Simulation summary

As1 Pt8 Sc2 (No. 123), neutral vacancy on the platinum sublattice (site 3 of 3), 33-atom cell by DFT (r2SCAN) => near-Fermi-level density of states (DOS, window half-width ≈ 0.4 eV) 0.401 states/eV per atom
Pd1 Rh4 (No. 71), (001) face, 20.2 Å film by DFT (r2SCAN) => electron work function 4.72 eV
Ba4 Hf1 O12 Ru3 (No. 166) by N12 (remark: doubtful: it includes the strain energy of another functional's geometry) => formation energy -2.17 eV atom⁻¹
SrTiO3 (P21/m), (100) surface, 16.1 Å film by SevenNet-l3i5 (machine-learned potential) => surface energy γ 0.88 J m⁻²
Ag2 Ca1 S4 Sn1 (No. 121), (100) face, 15.3 Å film by sX-LDA => theoretical band gap 1.89 eV
Au6 Hf2 Ru1 (No. 12) by DFT-PBEsol => bulk modulus K 180 GPa
Rb2VSe5 (C2) by GAM (remark: not the ground state) => magnetic moment 0.12 μ_B/atom
A15 Nb$_3$In, palladium at the indium position, 1 in 8 by r²SCAN+rVV10 => near-Fermi-level density of states (DOS, window half-width ≈ 0.4 eV) 1.167 states/eV per atom
Nb6MoRu (I4/mmm), (100) surface, 6.8 Å film by hybrid DFT (HSE06) (remark: doubtful: it includes the strain energy of another functional's geometry) => surface energy γ 2.76 J m⁻²
Co3 Ga1 Mg2 (No. 194), (10$\bar{1}$0) face, 4.2 Å film by DFT (r2SCAN) => magnetic moment 0.71 μ_B/atom
Cu2 Hf1 S3 (No. 11) by hybrid DFT (HSE06) => atomic volume 19.6 Å^3/atom
In7 Mg2 (No. 162) by DFT-PBEsol (remark: without LO-TO splitting) => highest Γ-point phonon frequency 193 cm-1
Au1 Ni4 Sc1 (No. 216), zinc at the nickel position, 6.25% Zn by hybrid DFT (HSE06) => near-Fermi-level density of states (DOS, window half-width ≈ 0.4 eV) 0.478 states/eV per atom
Ta1 Zn3 (No. 194) by DFT-PBEsol (remark: without LO-TO splitting) => highest Γ-point phonon frequency 237 cm-1
Ba1 Ca1 Mg1 Zn1 (No. 216), neutral calcium on the magnesium site, 32-atom cell, from the pure elements by SevenNet-l3i5 (machine-learned potential) => formation energy E$_f$ 0.48 eV
HfSeH2 (R-3m), sheet, 1 layer by DFT-PBEsol => conduction band minimum below the vacuum level 4.66 eV